Y₂HS₂ [P6₃/mmc, #194]
functional: r2SCAN+rVV10
density ρ: 4.60 g/cm3
decomposition energy ΔEd (compound minus competing phases): 77 meV per atom
cohesive energy Ec: 5.37 eV per atom
DOS(EF): 0.35 per eV per atom

HfAu [P4/nmm]
functional: r2SCAN
density ρ: 16.17 g/cm3
decomposition energy ΔEd (compound minus competing phases): -24 meV per atom
cohesive energy Ec: 5.48 eV per atom
DOS(EF): 0.47 per eV per atom

NaAu3S2 [R-3m]
functional: r2SCAN
density ρ: 7.14 g/cm3
decomposition energy ΔEd (compound minus competing phases): 16 meV per atom
cohesive energy Ec: 3.31 eV per atom

Na4Ti3OsO12 [Pc]
functional: r2SCAN
density ρ: 4.68 g/cm3
decomposition energy ΔEd (compound minus competing phases): 37 meV per atom
cohesive energy Ec: 5.37 eV per atom

NdSbTe [P4/nmm, #129]
functional: r2SCAN+rVV10
density ρ: 7.31 g/cm3
decomposition energy ΔEd (compound minus competing phases): -95 meV per atom
DOS(EF): 0.22 per eV per atom

RbFeH3 [P63/mmc]
functional: r2SCAN
density ρ: 3.33 g/cm3
decomposition energy ΔEd (compound minus competing phases): 22 meV per atom
cohesive energy Ec: 2.58 eV per atom
DOS(EF): 0.31 per eV per atom

moschelite (dimercury diiodide)
functional: rev-vdW-DF2
density ρ: 7.62 g/cm3
lab value: density 7.7 g/cm³ (tetragonal)

gamma-trisilicon tetranitride [Fd-3m, #227]
functional: r2SCAN
density ρ: 4.03 g/cm3
cohesive energy Ec: 5.86 eV per atom
lab value: density 4.03 g/cm³ (γ, spinel); Si3N4 (α, P31c): cohesive energy 3993.2 kJ/mol

CsPtAg [P4/mmm]
functional: r2SCAN
density ρ: 6.33 g/cm3
cohesive energy Ec: 2.52 eV per atom
DOS(EF): 0.742 per eV per atom

Sr2Cu3O5 [Cmmm]
functional: rev-vdW-DF2
density ρ: 5.58 g/cm3
decomposition energy ΔEd (compound minus competing phases): 13 meV per atom
DOS(EF): 0.38 per eV per atom

indium sesquitelluride [Cc, #9]
functional: r2SCAN+rVV10
density ρ: 5.66 g/cm3
decomposition energy ΔEd (compound minus competing phases): -7 meV per atom
cohesive energy Ec: 2.98 eV per atom
lab value: In2Te3 (F-43m): cohesive energy 2.72 eV per atom (heats of formation); In2Te3 (sphalerite, F-43m): density 5.8 g/cm³ (high-temperature form)

Ce₃MgAlS₇ [P6₃, #173]
functional: r2SCAN
density ρ: 4.25 g/cm3
decomposition energy ΔEd (compound minus competing phases): -8 meV per atom
cohesive energy Ec: 5.24 eV per atom